At the r2SCAN+rVV10 level, AuScTe3 (P21/m) shows a formation energy of -0.65 eV per atom.